| Compound | Space group | Case | Functional | Remark | Surface energy γ [J/m2] | experiment |
|---|---|---|---|---|---|---|
| Ca2Au2Pb | P4/mbm, #127 | (100) face, 11.7 Å slab | PET-MAD-S 1.6 (machine-learned potential) | - | 0.82 | - |
| zincblende zinc selenide | - | (110) face, 8.0 Å slab | PBEsol | - | 0.41 | surface energy 0.6 J/m² ((110) face, fracture energy, fracture experiments) |
| alpha-HGaO2 | - | (010) face, 4.5 Å slab | LDA | doubtful: it includes the strain energy of another functional's geometry | 1.61 | - |
| zincblende gallium bismuthide | - | (110) face, 6.8 Å slab | PET-MAD-S 1.6 (machine-learned potential) | - | 0.41 | - |
| MgZnSe2 | P3m1, #156 | (11-20) face, 8.2 Å slab | PBEsol | - | 0.39 | - |
| CsSeO4 | I41/amd, #141 | (001) face, 3.6 Å slab | SevenNet-l3i5 (machine-learned potential) | - | 0.09 | - |
| stishovite (silica) | P42/mnm, #136 | (001) face, 5.4 Å slab | PW91 | doubtful: it includes the strain energy of another functional's geometry | 0.73 | SiO2 (amorphous): mean surface energy 0.27 J/m² (surface enthalpy) |
| GaAl2PAs2 | P3m1, #156 | (11-20) face, 4.0 Å slab | LDA | doubtful: it includes the strain energy of another functional's geometry | 0.76 | - |
| NbMoCr2N2 | P4mm, #99 | (110) face, 4.2 Å slab | PET-OMat-S (machine-learned potential) | - | 1.58 | - |
| MgZnO2 | R-3m | (10-10) surface, 4.3 Å film | PBEsol+D3 | doubtful: it includes the strain energy of another functional's geometry | 2.70 | - |
| NbMo | Pm-3m, #221 | (110) face, 13.7 Å slab | PBEsol | doubtful: it includes the strain energy of another functional's geometry | 2.89 | - |
| Sc2InN3 | Immm, #71 | (001) face, 4.8 Å slab | PBEsol | - | 3.12 | - |
| MgYAg | P-62m, #189 | (10-10) face, 6.5 Å slab | optB88-vdW | doubtful: it includes the strain energy of another functional's geometry | 1.34 | - |
| TaWMo2 | Fm-3m, #225 | (110) face, 4.5 Å slab | PET-OMAD-S (machine-learned potential) | - | 3.00 | - |
| BaSrZrTiO6 | I-4, #82 | (100) face, 8.6 Å slab | PBEsol | - | 1.13 | - |
| Al5PAs3Sb | Imm2, #44 | (010) face, 4.1 Å slab | PET-MAD-S 1.6+D3(BJ) (machine-learned potential) | - | 0.77 | - |
| Pb5S3Te2 | R-3m | (11-20) surface, 6.5 Å film | PBEsol | - | 0.55 | - |
| rutile SnO2 | P42/mnm | (100) surface, 4.8 Å film | PBEsol | doubtful: it includes the strain energy of another functional's geometry | 1.31 | - |
| L12-ordered Au3Ag | - | (111) face, 4.7 Å slab | PBEsol | - | 1.00 | - |
| BeZnSe2 | I-42d, #122 | (110) face, 7.8 Å slab | PET-MAD-S 1.6 (machine-learned potential) | - | 0.48 | - |
| hexagonal zinc telluride | P63mc, #186 | (10-10) face, 14.8 Å slab | PBE+D3(BJ) | doubtful: it includes the strain energy of another functional's geometry | 0.42 | ZnTe (F-43m): surface energy 0.56 J/m² ((110) face, fracture energy, fracture experiments) |
| TiAu2 | I4/mmm, #139 | (001) face, 12.7 Å slab | AM05 | doubtful: it includes the strain energy of another functional's geometry | 2.09 | - |
| Pb3SeTe2 | P-3m1, #164 | (10-10) face, 11.8 Å slab | PET-OMat-S (machine-learned potential) | - | 0.32 | - |
| BN | F-43m | (110) surface, 5.1 Å film | PBEsol | doubtful: it includes the strain energy of another functional's geometry | 3.02 | - |
| α-tungsten | - | (111) face, 15.6 Å slab | PBE | - | 3.53 | W (Im-3m): mean surface energy 2.9 J/m² |
| body-centered tetragonal indium | - | (001) face, 11.3 Å slab | LDA | doubtful: it includes the strain energy of another functional's geometry | 0.63 | In (I4/mmm): mean surface energy 0.674 J/m² (high temperature, near melting point) |
| lanthanum rhodate (LaRhO3) | Pnma, #62 | (100) face, 5.7 Å slab | LDA | - | 1.56 | - |
| Fe2CoNi | P4/mmm, #123 | (110) face, 8.2 Å slab | PET-OMat-S (machine-learned potential) | - | 2.00 | - |
| tetragonal Bi2Pd | - | (100) face, 5.0 Å slab | RPBE | doubtful: it includes the strain energy of another functional's geometry | 0.48 | - |
| Ta2NbC3 | I4/mmm, #139 | (001) face, 6.7 Å slab | PET-MAD-S 1.6 (machine-learned potential) | - | 1.55 | - |
| α′-CoFe | - | (110) face, 12.1 Å slab | r²SCAN | doubtful: it includes the strain energy of another functional's geometry | 2.64 | - |
| AlB2-type HfB2 | P6/mmm | (11-20) surface, 7.8 Å film | r²SCAN | - | 3.74 | - |